Simulation summary

PBEsol ΔSCF on r2SCAN+rVV10 geometries predicts that an Al atom (bonded to O and 2 C, and to F of the surface) of intact adsorbed AlMe2(OiPr) on non-crystalline Al2O3 carrying 7.2 fluorine atoms per nm² of surface (adsorbed at an areal density of 0.90/nm²) (remark: not checked against measurements; one small patch, and a learned potential made the glass; the surface is metastable, as it has a lower form; a bond of the surface opens) has a core-level Al 2p3/2 binding-energy shift (relative to Al bonded to O and 2 C in gaseous AlMe2(OiPr)) of 0.34 eV.
HSE06 ΔSCF on r2SCAN+rVV10 geometries gives a surface Al atom (bonded to F and 3 N; 1.7 Å below the adsorbate-free surface's top heavy atom; one of 2 alike) beside intact adsorbed ZrCl4 on F-covered AlN(0001) (3 F per 4 topmost Al) (adsorbed at an areal density of 1.00/nm²) (remark: its lab check passed, but had no case like this; the slab has an unscreened polarization field; the slab's own field lowers the top's lines by roughly 0.55 eV against the substrate's; a bond of the surface opens) a core-level Al 2p3/2 binding-energy shift (relative to the substrate's own line) of -0.31 eV.